crystal & space group & case & method & remark & result \\
\hline
AlCu₂Ti₃ & Pmmn & ε_[010] = +2.4%, uniaxial & LDA & - & density of electronic states g(E) within roughly 0.4 eV on either side of the Fermi level 0.622 states/eV per atom; ΔE vs. the undeformed cell 1.813 meV/atom; uniaxial stress (+ tensile, − compressive) 2.076 GPa \\
TaSiC2 & P3m1 & +2.4% biaxial strain in the (0001) plane, other dimensions held & AM05 & - & density of electronic states g(E) within roughly 0.4 eV on either side of the Fermi level 0.281 states/eV per atom \\
Pb2CGe & Cm & -3% biaxial strain in the (100) plane & LDA & doubtful & density of electronic states g(E) within roughly 0.4 eV on either side of the Fermi level 0.312 states/eV per atom \\
B₄CoLu₂Ru₅ & Cmmm & +2% (010) biaxial strain, out-of-plane dimension fixed & PBEsol & - & density of electronic states g(E) within roughly 0.4 eV on either side of the Fermi level 0.685 states/eV per atom; ΔE vs. the undeformed cell 16.02 meV/atom; mean in-plane stress σ_∥ (positive = tensile) 10.05 GPa \\
HfO₈TaTi₂ & Pmmm & biaxially strained by -0.5% in the (001) plane & r2SCAN & - & density of electronic states g(E) within roughly 0.4 eV on either side of the Fermi level 0.350 states/eV per atom; electron spin polarization in an energy window around E_F 51.65 %; maximum site-projected spin moment 0.473 μ_B; ΔE vs. the undeformed cell 1.213 meV/atom; mean in-plane stress σ_∥ (positive = tensile) -3.053 GPa \\
Se₃Te & Cmmm & - & LAK & - & density of electronic states g(E) within roughly 0.4 eV on either side of the Fermi level 0.529 states/eV per atom \\
RuFe2Pd & P4/mmm & at 6 GPa & PBE & doubtful & density of electronic states g(E) within roughly 0.4 eV on either side of the Fermi level 1.254 states/eV per atom; maximum site-projected spin moment 2.745 μ_B \\
Au₁₀BiIn & C2 & -1.5% (100) biaxial strain, out-of-plane dimension fixed & PBE & - & density of electronic states g(E) within roughly 0.4 eV on either side of the Fermi level 0.285 states/eV per atom; ΔE vs. the undeformed cell 7.078 meV/atom; mean in-plane stress σ_∥ (positive = tensile) -4.103 GPa \\
IrNi₅Pt₂Si₈ & Pm & - & LDA & - & density of electronic states g(E) within roughly 0.4 eV on either side of the Fermi level 0.264 states/eV per atom \\
Hf₃Ni₂Si₃ & Cmcm & biaxially strained by +1% in the (001) plane & r2SCAN & - & density of electronic states g(E) within roughly 0.4 eV on either side of the Fermi level 0.438 states/eV per atom \\
C₂N₄Ti₃V₃ & C2/m & biaxially strained by -2.4% in the (001) plane & PBE & - & density of electronic states g(E) within roughly 0.4 eV on either side of the Fermi level 0.506 states/eV per atom; ΔE vs. the undeformed cell 21.11 meV/atom; mean in-plane stress σ_∥ (positive = tensile) -15.59 GPa \\
AlB5P6 & Amm2 & - & TPSS & - & density of electronic states g(E) within roughly 0.4 eV on either side of the Fermi level 0.058 states/eV per atom \\
Mo₂NbS₈Ti & P3m1 & - & PBEsol & - & density of electronic states g(E) within roughly 0.4 eV on either side of the Fermi level 0.301 states/eV per atom \\
Se₁₀Ta₃V & Pm & P = 5 GPa & PBEsol & - & density of electronic states g(E) within roughly 0.4 eV on either side of the Fermi level 0.442 states/eV per atom \\
CrVO4-type O₄PV & - & ISPIN = 1 & LDA & - & density of electronic states g(E) within roughly 0.4 eV on either side of the Fermi level 0.759 states/eV per atom \\
AgBiAsI & Pmc21 & - & SCAN & - & density of electronic states g(E) within roughly 0.4 eV on either side of the Fermi level 0.337 states/eV per atom \\
HfZr7N8 & I4/mmm & +1% uniaxial strain along [100] & PBE & - & density of electronic states g(E) within roughly 0.4 eV on either side of the Fermi level 0.328 states/eV per atom; ΔE vs. the undeformed cell 1.875 meV/atom; uniaxial stress (+ tensile, − compressive) 4.987 GPa \\
B2 NiMn & Pm-3m & - & SCAN & - & density of electronic states g(E) within roughly 0.4 eV on either side of the Fermi level 0.591 states/eV per atom; maximum site-projected spin moment 3.640 μ_B \\
Co₃NiRuSi₁₀ & Cm & - & r2SCAN & - & density of electronic states g(E) within roughly 0.4 eV on either side of the Fermi level 0.325 states/eV per atom \\
Ag₃CoCu₂Sn₆ & P3̄m1 & - & LDA & - & density of electronic states g(E) within roughly 0.4 eV on either side of the Fermi level 0.462 states/eV per atom \\
LiNb₂O₄ & Fd3̄m & - & LDA & - & density of electronic states g(E) within roughly 0.4 eV on either side of the Fermi level 0.416 states/eV per atom \\
MoNbSe₈Ta₂ & Imm2 & biaxially strained by +2.4% in the (010) plane & PBE+D3(BJ) & doubtful & density of electronic states g(E) within roughly 0.4 eV on either side of the Fermi level 0.586 states/eV per atom \\
NbTi5O12 & C2/m & -2.4% biaxial strain in the (001) plane & GFN1-xTB (tight binding) & doubtful: the average over energy may be far from the value at the Fermi level itself, and can even change the other way & density of electronic states g(E) within roughly 0.4 eV on either side of the Fermi level 0.302 states/eV per atom \\
N₂NbTa & P321 & - & PBE & - & density of electronic states g(E) within roughly 0.4 eV on either side of the Fermi level 0.117 states/eV per atom \\
Co₆CuRhTa₄ & Cm & biaxially strained by -1.6% in the (100) plane & PBEsol & - & density of electronic states g(E) within roughly 0.4 eV on either side of the Fermi level 1.241 states/eV per atom; electron spin polarization in an energy window around E_F -8.29 %; maximum site-projected spin moment 0.903 μ_B; ΔE vs. the undeformed cell 9.515 meV/atom; mean in-plane stress σ_∥ (positive = tensile) -7.672 GPa \\
CHfMo₂N₂ & P3m1 & P = 2 GPa & PBE & - & density of electronic states g(E) within roughly 0.4 eV on either side of the Fermi level 0.478 states/eV per atom \\
WMoS4 & Pmn21 & - & PBE+D3(BJ) & - & density of electronic states g(E) within roughly 0.4 eV on either side of the Fermi level 0.309 states/eV per atom \\
Ga₁₃Ge₂ & R3̄m & - & AM05 & doubtful & density of electronic states g(E) within roughly 0.4 eV on either side of the Fermi level 0.252 states/eV per atom \\
trisilver arsenide & P6₃cm & biaxially strained by +3% in the (0001) plane & PBEsol & - & density of electronic states g(E) within roughly 0.4 eV on either side of the Fermi level 0.229 states/eV per atom; ΔE vs. the undeformed cell 12.20 meV/atom; mean in-plane stress σ_∥ (positive = tensile) 3.644 GPa \\
O₈Ti₂VW & Cmm2 & - & r²SCAN+rVV10 & - & density of electronic states g(E) within roughly 0.4 eV on either side of the Fermi level 0.305 states/eV per atom; electron spin polarization in an energy window around E_F 73.88 %; maximum site-projected spin moment 1.896 μ_B \\
Au₂In₂SbSn & Pmm2 & - & PBE & - & density of electronic states g(E) within roughly 0.4 eV on either side of the Fermi level 0.409 states/eV per atom \\
HfTi2VO8 & P-4m2 & - & WC & - & density of electronic states g(E) within roughly 0.4 eV on either side of the Fermi level 0.256 states/eV per atom; electron spin polarization in an energy window around E_F 83.77 %; maximum site-projected spin moment 0.880 μ_B \\